First-principles data

MGGAC predicts that the (110) surface plane of Ca3Mg2Ag [P4/mmm] (10.5-Å-thick slab) has a D(E) averaged from about 0.2 eV below to about 0.2 eV above E_F of 0.760 states/eV per atom.
r2SCAN meta-GGA gives the (010) surface of ZrTi2WN2 [Amm2] (6.9 Å film) a D(E) averaged from about 0.2 eV below to about 0.2 eV above E_F of 0.750 states/eV per atom.